Simulation summary

PBEsol on HSE06 geometries predicts that interstitial H (charge +1; 1.8 Å into the amorphous Si3N4 from the interface at the metal face (0001) of Al0.25Ga0.75N; nearest its centre are H at 0.0 Å, N at 1.0 Å and H at 1.6 Å) in a stack of Al0.25Ga0.75N/Si3N4 heterostructure formed on the polar surfaces of Al0.25Ga0.75N (remark: atoms' shifts narrowly missed their lab check; one small model of the interface; includes a wider rearrangement of the stack; a bond of the stack has broken) has a defect-induced initial-state ΔEB(N 1s) for one atom at a distance of 1.0 Å from the defect center of -0.49 eV, a defect-induced initial-state ΔEB(N 1s) for one atom at a distance of 1.9 Å from the defect center of -0.49 eV, a defect-induced initial-state ΔEB(Si 2p) for one atom at a distance of 2.3 Å from the defect center of -1.43 eV, a defect-induced initial-state ΔEB(Si 2p) for one atom at a distance of 2.4 Å from the defect center of 0.02 eV, a defect-induced initial-state ΔEB(Ga 2p) for one atom at a distance of 2.6 Å from the defect center of 0.25 eV and a defect-induced initial-state ΔEB(Si 2p) for one atom at a distance of 2.8 Å from the defect center of 0.14 eV.
PBEsol on HSE06 geometries predicts that an N vacancy (charge +1; 0.7 Å into the amorphous Si2N2O from the interface; nearest its centre are O at 0.4 Å, Si at 1.6 Å and Si at 2.1 Å) in a stack of Si2N2O/Si(001) interface (remark: atoms' shifts narrowly missed their lab check; one small model of the interface; atoms move off their sites) has a defect-induced initial-state N 1s binding-energy shift for one atom 2.7 Å from the defect center (higher-valued of 2 site types at that distance) of 0.19 eV, a defect-induced initial-state ΔEB(Si 2p) for one atom at a distance of 3.0 Å from the defect center of 0.04 eV, a defect-induced initial-state ΔEB(O 1s) for one atom at a distance of 3.0 Å from the defect center of 0.18 eV, a defect-induced initial-state ΔEB(O 1s) for one atom at a distance of 3.1 Å from the defect center of 0.35 eV, a defect-induced initial-state ΔEB(Si 2p) for one atom at a distance of 3.2 Å from the defect center of 0.19 eV and a defect-induced initial-state ΔEB(Si 2p) for one atom at a distance of 3.4 Å from the defect center of -0.23 eV.